YAuP (space group #187) | SevenNet-0 (machine-learned potential) (remark: without LO-TO splitting) | maximum zone-center phonon frequency (no LO-TO splitting): 283 1/cm